{"compound": "SrMg4Sn2 intermetallic", "space_group": "P4_2/mnm", "method": "r2SCAN+rVV10", "net magnetic moment μ [μB per atom]": 0.00}
{"compound": "scandium cobalt germanide Sc3Co2Ge3", "space_group": "Cmcm", "method": "DFT-PBEsol", "net magnetic moment μ [μB per atom]": 0.00}
{"compound": "Y3FeGe3", "space_group": "C2/m", "method": "DFT (r2SCAN)", "net magnetic moment μ [μB per atom]": 0.00}
{"compound": "yttrium tungsten oxide Y2W2O7", "space_group": "C2/m", "method": "r2SCAN+U", "remark": "the magnetic order is undecided", "net magnetic moment μ [μB per atom]": 0.00}
{"compound": "MgGa2Se2S2", "space_group": "R-3m", "method": "HSE06+D3", "net magnetic moment μ [μB per atom]": 0.00}
{"compound": "Sc5CS4", "space_group": "I4/m", "method": "DFT (r2SCAN)", "net magnetic moment μ [μB per atom]": 0.00}
{"compound": "UCo", "space_group": "I213", "method": "DFT (r2SCAN)", "net magnetic moment μ [μB per atom]": 0.00}
{"compound": "thallium iron chloride TlFe2Cl6", "space_group": "P-31m", "method": "DFT (r2SCAN)", "remark": "the magnetic order is undecided", "net magnetic moment μ [μB per atom]": 0.00}
{"compound": "TlFeMo2O8", "space_group": "Pnma", "method": "r2SCAN+U", "net magnetic moment μ [μB per atom]": 0.00}
{"compound": "Ca4Bi3", "space_group": "I-43d", "method": "DFT (r2SCAN)", "net magnetic moment μ [μB per atom]": 0.00}
{"compound": "Pb2P2S6", "space_group": "P2_1/c", "method": "r2SCAN+rVV10", "net magnetic moment μ [μB per atom]": 0.00}
{"compound": "BaAu3Bi3", "space_group": "P63/m", "method": "r2SCAN+rVV10", "net magnetic moment μ [μB per atom]": 0.00}